r²SCAN run on amorphous InGaZnO4 cooled from the melt at 3 K/ps, O atom (bonded to 1 In, 1 Ga and 1 Zn; 3.30 Å from the defect) at an O vacancy holding one H (charge -1; as H on metal; the missing O was bonded to 2 In, 1 Ga and 1 Zn; nearest metals In at 1.3 Å, In at 2.1 Å, Ga at 2.3 Å, Zn at 2.7 Å and Ga at 3.4 Å) (remark: such values missed their lab check; a learned potential made the glass; metals trap two of the electrons, and in HSE06 such forms are almost never as stable as charge +1) finished: oxygen-17 quadrupolar coupling C_Q = 4.40 MHz, quadrupole asymmetry parameter η = 0.22